First-principles data

When monoclinic La5N4As (C2/m) is calculated with PBEsol, the average DOS within approximately ±0.2 eV of the Fermi level is 0.133 states/eV per atom.
When monoclinic Ni7PdSi8 (Pm) (under biaxial strain of -0.5% in the (010) plane) is calculated with PBE, the calculated band gap Eg is 0.00 eV.